Computed values

compound & space group & system & theory & remark & result \\
\hline
monoclinic HfV₂O₆(001) slab & C2/m, monoclinic & on: cation, u: V 1.1 & r2SCAN+U with 1.1 eV on V & with the H2O split & E_ads(H₂O) on a metal or metalloid ion -0.70 eV; relative energy of adsorption ΔE_ad(H₂O) − ΔE_ad(NH₃) at a surface metal or metalloid ion 0.37 eV \\
γ-LiFeO₂(110) slab & - & on: cation & r2SCAN+U & with the H2O split & E_ads(H₂O) on a metal or metalloid ion -1.75 eV; relative energy of adsorption ΔE_ad(CO) − ΔE_ad(H₂O) at a surface metal or metalloid ion 1.31 eV \\
monoclinic Ca₃V₂O₈(201) slab & C2/m, monoclinic & - & r2SCAN & - & E_ads(H₂O) on a metal or metalloid ion -1.00 eV; E_ads(NH₃) on a metal or metalloid ion -0.93 eV; relative energy of adsorption ΔE_ad(H₂O) − ΔE_ad(NH₃) at a surface metal or metalloid ion -0.06 eV \\
monoclinic ScV₃O₉(101) slab & C2/c, monoclinic & - & r2SCAN+U & - & E_ads(H₂O) on a metal or metalloid ion -1.25 eV; E_ads(NH₃) on a metal or metalloid ion -1.38 eV; relative energy of adsorption ΔE_ad(H₂O) − ΔE_ad(NH₃) at a surface metal or metalloid ion 0.13 eV \\
NaLa2TaO6 & P21/c & (011) surface & r2SCAN & with the H2O split & E_ads(H₂O) on a metal or metalloid ion -1.75 eV; relative energy of adsorption ΔE_ad(CO) − ΔE_ad(H₂O) at a surface metal or metalloid ion 1.38 eV \\
rhombohedral LaAuO₂(011̄2) slab & R3̄m, rhombohedral & - & r2SCAN & - & E_ads(H₂O) on a metal or metalloid ion -0.79 eV; E_ads(NH₃) on a metal or metalloid ion -0.74 eV; relative energy of adsorption ΔE_ad(H₂O) − ΔE_ad(NH₃) at a surface metal or metalloid ion -0.05 eV \\
monoclinic LuWO₄(010) slab & P2/c, monoclinic & - & r2SCAN+U & with the H2O split & E_ads(H₂O) on a metal or metalloid ion -1.23 eV; relative energy of adsorption ΔE_ad(CO) − ΔE_ad(H₂O) at a surface metal or metalloid ion 0.85 eV \\
brannerite CdV₂O₆(101̄) slab & - & - & r2SCAN & - & E_ads(H₂O) on a metal or metalloid ion -0.69 eV; E_ads(NH₃) on a metal or metalloid ion -0.91 eV; relative energy of adsorption ΔE_ad(H₂O) − ΔE_ad(NH₃) at a surface metal or metalloid ion 0.22 eV \\
rhombohedral CaMnZr₂O₆(011̄2) slab & R3, rhombohedral & - & r2SCAN+U & with the H2O split & E_ads(H₂O) on a metal or metalloid ion -1.83 eV; relative energy of adsorption ΔE_ad(H₂O) − ΔE_ad(NH₃) at a surface metal or metalloid ion -0.55 eV \\
monoclinic Al₄TiO₈(201̄) slab & C2/m, monoclinic & - & r2SCAN & - & E_ads(H₂O) on a metal or metalloid ion -1.55 eV; E_ads(NH₃) on a metal or metalloid ion -1.58 eV; relative energy of adsorption ΔE_ad(H₂O) − ΔE_ad(NH₃) at a surface metal or metalloid ion 0.03 eV \\
triclinic ZnNi₉O₁₀(120) slab & P1̄, triclinic & - & r2SCAN+U & - & E_ads(H₂O) on a metal or metalloid ion -0.63 eV; E_ads(NH₃) on a metal or metalloid ion -0.83 eV; relative energy of adsorption ΔE_ad(H₂O) − ΔE_ad(NH₃) at a surface metal or metalloid ion 0.20 eV \\
triclinic CaMn₄O₈(011) slab & P1̄, triclinic & - & r2SCAN+U & - & E_ads(H₂O) on a metal or metalloid ion -0.98 eV; E_ads(NH₃) on a metal or metalloid ion -0.96 eV; relative energy of adsorption ΔE_ad(H₂O) − ΔE_ad(NH₃) at a surface metal or metalloid ion -0.02 eV \\
brannerite-type ZnV₂O₆(201) slab & - & - & r2SCAN & - & E_ads(H₂O) on a metal or metalloid ion -1.10 eV; E_ads(CO) on a metal or metalloid ion -0.38 eV; relative energy of adsorption ΔE_ad(CO) − ΔE_ad(H₂O) at a surface metal or metalloid ion 0.72 eV \\
orthorhombic Ca₂HfO₄(010) slab & Pbam, orthorhombic & on: cation & r2SCAN & with the H2O split & E_ads(H₂O) on a metal or metalloid ion -1.74 eV; relative energy of adsorption ΔE_ad(H₂O) − ΔE_ad(NH₃) at a surface metal or metalloid ion -0.75 eV \\
triclinic Ga₂GeO₅(100) slab & P1̄, triclinic & on: cation & r2SCAN & - & E_ads(H₂O) on a metal or metalloid ion -1.11 eV; E_ads(NH₃) on a metal or metalloid ion -1.33 eV; relative energy of adsorption ΔE_ad(H₂O) − ΔE_ad(NH₃) at a surface metal or metalloid ion 0.23 eV \\
pseudobrookite CoTi₂O₅(023) slab & - & - & r2SCAN+U & - & E_ads(H₂O) on a metal or metalloid ion -0.78 eV; E_ads(CO) on a metal or metalloid ion -0.42 eV; relative energy of adsorption ΔE_ad(CO) − ΔE_ad(H₂O) at a surface metal or metalloid ion 0.36 eV \\
orthorhombic Cr₂Mo₃O₁₂(100) slab & Pbcn, orthorhombic & - & r2SCAN+U & - & E_ads(H₂O) on a metal or metalloid ion -1.18 eV; E_ads(NH₃) on a metal or metalloid ion -1.68 eV; relative energy of adsorption ΔE_ad(H₂O) − ΔE_ad(NH₃) at a surface metal or metalloid ion 0.50 eV \\
monoclinic Li₃Cr₂VO₆(201̄) slab & C2/m, monoclinic & - & r2SCAN & with the H2O split & E_ads(H₂O) on a metal or metalloid ion -1.18 eV; relative energy of adsorption ΔE_ad(CO) − ΔE_ad(H₂O) at a surface metal or metalloid ion 0.74 eV \\
α-Fe2O3 & R-3c & (01-12) surface & r2SCAN+U & with the H2O split & E_ads(H₂O) on a metal or metalloid ion -1.10 eV; relative energy of adsorption ΔE_ad(H₂O) − ΔE_ad(NH₃) at a surface metal or metalloid ion 0.12 eV \\
monoclinic Ca₂Ti₃O₈(311̄) slab & C2/m, monoclinic & - & r2SCAN & - & E_ads(H₂O) on a metal or metalloid ion -0.93 eV; E_ads(CO) on a metal or metalloid ion -0.29 eV; relative energy of adsorption ΔE_ad(CO) − ΔE_ad(H₂O) at a surface metal or metalloid ion 0.64 eV \\
monoclinic Sr₂V₃O₉(010) slab & Cc, monoclinic & - & r2SCAN+U & - & E_ads(H₂O) on a metal or metalloid ion -1.01 eV; E_ads(CO) on a metal or metalloid ion -0.35 eV; relative energy of adsorption ΔE_ad(CO) − ΔE_ad(H₂O) at a surface metal or metalloid ion 0.66 eV \\
monoclinic MgZn₇O₈(001) slab & Cm, monoclinic & - & r2SCAN & - & E_ads(H₂O) on a metal or metalloid ion -1.17 eV; E_ads(NH₃) on a metal or metalloid ion -1.23 eV; relative energy of adsorption ΔE_ad(H₂O) − ΔE_ad(NH₃) at a surface metal or metalloid ion 0.06 eV \\
β-BiAsO₄(001) slab & - & - & r2SCAN & - & E_ads(H₂O) on a metal or metalloid ion -0.91 eV; E_ads(NH₃) on a metal or metalloid ion -0.92 eV; relative energy of adsorption ΔE_ad(H₂O) − ΔE_ad(NH₃) at a surface metal or metalloid ion 0.01 eV \\
tetragonal LiNiNbO₄(100) slab & P4₃22, tetragonal & on: cation & r2SCAN+U & with the H2O split & E_ads(H₂O) on a metal or metalloid ion -1.23 eV; relative energy of adsorption ΔE_ad(CO) − ΔE_ad(H₂O) at a surface metal or metalloid ion 0.68 eV \\
cubic Ni₂SiO₄(100) slab & Fd3̄m, cubic & - & r2SCAN+U & with the H2O split & E_ads(H₂O) on a metal or metalloid ion -1.75 eV; relative energy of adsorption ΔE_ad(H₂O) − ΔE_ad(NH₃) at a surface metal or metalloid ion -0.30 eV \\
orthorhombic MnTeO₃(001) slab & Pnma, orthorhombic & - & r2SCAN+U & - & E_ads(H₂O) on a metal or metalloid ion -0.61 eV; E_ads(NH₃) on a metal or metalloid ion -0.62 eV; relative energy of adsorption ΔE_ad(H₂O) − ΔE_ad(NH₃) at a surface metal or metalloid ion 0.01 eV \\
CoAl3O6 & R3 & (01-12) surface & r2SCAN+U & with the H2O split & E_ads(H₂O) on a metal or metalloid ion -1.54 eV; relative energy of adsorption ΔE_ad(H₂O) − ΔE_ad(NH₃) at a surface metal or metalloid ion 0.02 eV \\
monoclinic CaV₂O₄(010) slab & P2₁/c, monoclinic & - & r2SCAN+U & with the H2O split & E_ads(H₂O) on a metal or metalloid ion -2.35 eV; relative energy of adsorption ΔE_ad(CO) − ΔE_ad(H₂O) at a surface metal or metalloid ion 1.30 eV \\
monoclinic ScGaO₃(100) slab & C2/m, monoclinic & on: cation & r2SCAN & - & E_ads(H₂O) on a metal or metalloid ion -0.71 eV; E_ads(NH₃) on a metal or metalloid ion -0.75 eV; relative energy of adsorption ΔE_ad(H₂O) − ΔE_ad(NH₃) at a surface metal or metalloid ion 0.04 eV \\
perovskite SmCrO₃(100) slab & - & on: cation & r2SCAN+U & with the H2O split & E_ads(H₂O) on a metal or metalloid ion -2.23 eV \\
clinopyroxene SrCoGe₂O₆(010) slab & - & - & r2SCAN & - & E_ads(H₂O) on a metal or metalloid ion -1.08 eV; E_ads(CO) on a metal or metalloid ion -0.57 eV; relative energy of adsorption ΔE_ad(CO) − ΔE_ad(H₂O) at a surface metal or metalloid ion 0.52 eV \\
triclinic YFeW₂O₈(010) slab & P1̄, triclinic & - & r2SCAN+U & - & E_ads(H₂O) on a metal or metalloid ion -0.96 eV; E_ads(NH₃) on a metal or metalloid ion -1.05 eV; relative energy of adsorption ΔE_ad(H₂O) − ΔE_ad(NH₃) at a surface metal or metalloid ion 0.09 eV \\